Simulation summary

| Compound | Space group | System | observed | Method | Remark | Result |
|---|---|---|---|---|---|---|
| MoWGeSi$_3$ | P4mm, No. 99 | - | - | DFT (r2SCAN) | - | DOS within ~0.2 eV of E$_F$ 0.074 states/eV per atom |
| Zr$_3$STe$_5$ | P3m1, No. 156 | -3% biaxial strain in the (0001) plane | - | r²SCAN+D3(BJ) | - | theoretical band gap E$_g$ 0.00 eV |
| InCuO$_2$ | P4mm, No. 99 | at 9 GPa | - | DFT (PBEsol) | - | DOS within ~0.2 eV of E$_F$ 0.242 states/eV per atom; avg. Fermi velocity v$_F$ 6.535 10⁵ m/s |
| La2LuAl3O9 | Cmmm | at 3 GPa | - | DFT (r2SCAN) | - | unit cell dimension a 5.275 Å; cell length b 15.80 Å; cell parameter along the c axis 3.724 Å; mass density 7.252 g cm⁻³; average nearest-neighbor distance 2.006 Å; smallest first-neighbour distance of aluminum 1.852 Å |
| InAlO3 | R32 | - | - | HSE06@PBE | - | theoretical minimum direct energy gap 4.507 eV |
| NiPt$_2$RuGe$_4$ | Pm, No. 6 | - | - | PET-OMat-S (machine-learned potential) | - | lowest optical phonon frequency at Γ (imaginary shown as negative) 67.97 cm⁻¹ |
| ordered HgSe$_{0.25}$Te$_{0.75}$ | P-43m, No. 215 | - | - | DFT (PBE) | - | lowest optical phonon frequency at Γ (imaginary shown as negative) 12.79 cm⁻¹ |
| NaHF2 | R-3m | -2.4% uniaxial strain along [0001] | unstrained NaHF2 (R-3m): highest zone-centre phonon = 1500 cm⁻¹ (A2u, HF2 asymmetric stretch, broad band, vibrational and neutron spectroscopy) | MACE-MPA-0 (machine-learned potential) | without LO-TO splitting | highest Γ-point phonon frequency 1611 cm⁻¹ |
| NiRu | P3m1, No. 156 | - | - | PET-OMat-S (machine-learned potential) | - | V/N 12.5 A^3/atom |
| NbAgS$_3$ | R3, No. 146 | R3 order with 50% unlike pairs | - | DFT (PBE) | doubtful: it includes the strain energy of another functional's geometry | formation enthalpy -0.50 eV/atom |
| SnTiSr$_2$O$_6$ | P4/mmm, No. 123 | at 9 GPa | - | PET-OMAD-S (machine-learned potential) | without LO-TO splitting | highest Γ-point phonon frequency 858 cm⁻¹ |
| AlGaP2 | P-4m2 | - | - | GFN1-xTB (tight binding) | - | lowest optical phonon frequency at Γ (imaginary shown as negative) 105.9 cm⁻¹ |